First-principles data

We ran r²SCAN on Ce-doped polar orthorhombic HfO2 (Pca2₁) with Ce on 6.25% of cation sites (clamped to the polar phase's (001) plane at +3% biaxial strain, in its own lowest orientation, one quasi-random Hf30Ce2O64 cell) (remark: not checked against measurements) and found that its ΔE relative to the polar Pca2_1 film is -23.5 meV per formula unit.
We ran PBEsol on La-substituted polar orthorhombic HfO2 with La on 6.25% of cation sites and 1.56% of the O sites vacant to compensate it (clamped to the polar phase's (111) plane at -1% biaxial strain, in its own lowest orientation, one quasi-random Hf30La2O63 cell) (remark: not checked against measurements) and found that its ΔE relative to the polar Pca2_1 film is 0.0 meV per formula unit.
We ran r²SCAN on tetragonal (P42/nmc) ZrO2 with N on 3.12% of the anion sites and compensating vacancies on 1.56% of the O sites (clamped to the polar phase's (001) plane at -2% biaxial strain, in its own lowest orientation, Zr32O61N2 cell) (remark: the same calculation in r2SCAN+rVV10 missed its lab check) and found that its ΔE relative to the polar Pca2_1 film is 6.6 meV per formula unit.
When tetragonal (P42/nmc) ZrO2 with Ti on 12.5% of the cation sites (clamped to the polar phase's (001) plane at 0% biaxial strain, in its own lowest orientation, one quasi-random Zr28Ti4O64 cell) is calculated with HSE06 on r2SCAN+rVV10 geometries (remark: the same calculation in r2SCAN+rVV10 missed its lab check), the ΔE relative to the polar Pca2_1 film is 3.0 meV per formula unit.
When HfO2:Mg (6.25 cat%) in the monoclinic P21/c phase with compensating V_O on 3.12% of sites (clamped to the polar phase's (111) plane at -2% biaxial strain, in its own lowest orientation, one quasi-random Hf30Mg2O62 cell) is calculated with r2SCAN+rVV10 (remark: not checked against measurements; the monoclinic phase is strongly distorted), the ΔE relative to the polar Pca2_1 film is -3.8 meV per formula unit.
We ran PBEsol on tetragonal P42/nmc Hf0.5Zr0.5O2 with Sn substituting 6.25% of the cations (clamped to the polar phase's (111) plane at -2% biaxial strain, in its own lowest orientation, one quasi-random Hf15Zr15Sn2O64 cell) (remark: the same calculation in r2SCAN+rVV10 missed its lab check; the tetragonal cell is distorted, and is tetragonal only on average) and found that its ΔE relative to the polar Pca2_1 film is 11.7 meV per formula unit.
We ran HSE06 on r2SCAN+rVV10 geometries on Al/Ta co-doped tetragonal HfO2 (P42/nmc) with 6.25% Al and 6.25% Ta on the cation sites (clamped to the polar phase's (001) plane at -2% biaxial strain, in its own lowest orientation, one quasi-random Hf28Al2Ta2O64 cell) (remark: the same calculation in r2SCAN+rVV10 missed its lab check; the tetragonal cell is distorted, and is tetragonal only on average) and found that its ΔE relative to the polar Pca2_1 film is 5.4 meV per formula unit.
We ran PBEsol on antipolar orthorhombic (Pbca) HfO2 with Y on 6.25% of the cation sites and compensating vacancies on 1.56% of the O sites (clamped to the polar phase's (111) plane at -2% biaxial strain, in its own lowest orientation, one quasi-random Hf30Y2O63 cell) (remark: not checked against measurements) and found that its ΔE relative to the polar Pca2_1 film is -11.6 meV per formula unit.